Simulation summary

Within r²SCAN, a H interstitial defect (H(i)) in B4CrNi4W3 (Pmn2_1) is found to have a binding energy for single-H insertion of -0.93 eV, a volume change on inserting one H atom of 2.6 Å3 and a net cell magnetic moment change ΔM for one added H atom of 0.15 μB. Within r²SCAN, a H interstitial defect (H(i)) in C2HfTa (I4_1/amd) is found to have a binding energy for single-H insertion of -1.66 eV, a volume change on inserting one H atom of 3.1 Å3 and a net cell magnetic moment change ΔM for one added H atom of 0.00 μB. A H interstitial defect (H(i)) in CoFe3 (P4/mmm) was studied in r²SCAN, where its binding energy for single-H insertion equals -0.26 eV, its volume change on inserting one H atom equals 3.4 Å3, its net cell magnetic moment change ΔM for one added H atom equals 0.33 μB and its total moment difference M_tot(host) − M_tot(host + one H atom) equals -0.33 μB. A H interstitial defect (H(i)) in As4Mo4Nb (I4/m) was studied in r²SCAN, where its binding energy for single-H insertion equals -0.44 eV, its volume change on inserting one H atom equals 3.6 Å3 and its net cell magnetic moment change ΔM for one added H atom equals 0.00 μB. Within r2SCAN+rVV10, a H interstitial defect (H(i)) in InSbTeZn (R3m) is found to have a binding energy for single-H insertion of -1.62 eV, a volume change on inserting one H atom of -5.5 Å3 and a net cell magnetic moment change ΔM for one added H atom of 0.00 μB. Within r²SCAN, interstitial H in BaSi2O5 (P21/c) is found to have a binding energy for single-H insertion of -2.33 eV, a volume change on inserting one H atom of 2.2 Å3 and a net cell magnetic moment change ΔM for one added H atom of 1 μB. Within r²SCAN, a H interstitial defect (H(i)) in tungsten aluminum boride MAB phase is found to have a binding energy for single-H insertion of -1.30 eV, a volume change on inserting one H atom of 2.2 Å3 and a net cell magnetic moment change ΔM for one added H atom of 0.00 μB. Interstitial H in IrGe (Pnma) was studied in r²SCAN, where its binding energy for single-H insertion equals -0.46 eV, its volume change on inserting one H atom equals 2.8 Å3 and its net cell magnetic moment change ΔM for one added H atom equals 0.00 μB. A H interstitial defect (H(i)) in C8Hf3Mo4Ta (P6_3/mmc) was studied in r²SCAN, where its binding energy for single-H insertion equals -1.33 eV and its volume change on inserting one H atom equals 2.5 Å3. Within r²SCAN, a H interstitial defect (H(i)) in PtTm2 (Pnma) (remark: 4f moments left out) is found to have a binding energy for single-H insertion of 0.51 eV, a volume change on inserting one H atom of 0.9 Å3 and a net cell magnetic moment change ΔM for one added H atom of 0.00 μB. Within r²SCAN, a H interstitial defect (H(i)) in Hf2MgN4Ti (P-6m2) is found to have a binding energy for single-H insertion of -1.09 eV, a volume change on inserting one H atom of 2.1 Å3 and a net cell magnetic moment change ΔM for one added H atom of 0.00 μB. Within r²SCAN, a H interstitial defect (H(i)) in BGe3Ta5 (P6_3/mcm) is found to have a binding energy for single-H insertion of -0.96 eV, a volume change on inserting one H atom of 3.8 Å3 and a net cell magnetic moment change ΔM for one added H atom of 0.00 μB.